Simulation summary

| crystal | space group | system | method | remark | result |
|---|---|---|---|---|---|
| Ca$_{2}$Rh | I4/mmm | - | DFT-r2SCAN | - | ΔH$_{f}$ -0.31 eV per atom |
| Ba$_{2}$OS$_{3}$Ti | Immm | - | DFT-PBEsol | - | frequency of the lowest Γ-point optical mode (negative values denote imaginary frequencies) -373.5 cm^-1 |
| Ag2 Cs2 K1 Rb1 Sb2 | Pm, No. 6 | - | DFT-r2SCAN | - | max. Γ phonon freq. (computed cell) 187.4 cm^-1; energy relative to the composition-weighted average of CsRbAgSb and CsKAgSb in their Ama2 forms -0.388 meV/atom |
| BrCl$_{4}$INa$_{2}$S | I4 | - | DFT-PBEsol | - | volume per atom 27.9 Å³/atom |
| PtS$_{3}$Se$_{3}$Sn$_{2}$ | Cm | at 2 GPa | r²SCAN+rVV10 | without LO-TO splitting | highest phonon wavenumber at q = 0 (without LO–TO splitting) 335 cm^-1 |
| Al$_{2}$Ga$_{2}$N$_{3}$P | P3m1 | - | DFT-PBEsol | - | elastic modulus C$_{33}$ 294.4 GPa; elastic modulus C$_{44}$ 58.50 GPa; Poisson's ratio (Hill) 0.295; Vickers hardness (empirical model) 10.46 GPa; polycrystalline P-wave velocity 7.496 km s⁻¹; aggregate shear-wave velocity V$_{S}$ 4.039 km s⁻¹ |
| AsRhTi | F$\bar{4}$3m | - | LAK | - | ΔH$_{f}$ -0.93 eV per atom |
| CdHg$_{2}$Te$_{4}$Zn | P3m1 | - | DFT (LDA) | - | frequency of the lowest Γ-point optical mode (negative values denote imaginary frequencies) 18.88 cm^-1 |
| BeCuF$_{4}$ | P2$_{1}$/c | - | DFT-r2SCAN | - | ΔH$_{f}$ -2.49 eV per atom |
| La2YAlO6 | R-3 | - | DFT-PBEsol | - | volume per atom 12.9 Å³/atom |
| AlIn$_{5}$P$_{6}$ | P$\bar{4}$m2 | - | DFT (LDA) | - | ΔH$_{f}$ -0.28 eV per atom |
| AgCa$_{2}$I$_{6}$Li | R3 | - | r²SCAN+D4 | - | volume per atom 35.7 Å³/atom |